Computed values

Crystal & Case & Theory & Remark & Hf 4f7/2 relative binding energy (substrate line set to zero) [eV] \\
\hline
amorphous HfO$_{2}$ with 6.7 OH groups/nm² & surface Hf atom (bonded to 6 O, and to C of the adsorbate; 3.8 Å below the adsorbate-free surface's top heavy atom) beside intact adsorbed CF2, surface concentration Γ = 0.84 nm⁻² & HSE06 ΔSCF on r²SCAN+rVV10 geometries & its lab check passed, but had no case like this; one small patch, and a learned potential made the glass; partly dissociated, with a bond stretched by over 18%; at best metastable, as a reacted form is lower; a bond of the surface opens; less sure for a transition metal in a compound & 0.00 \\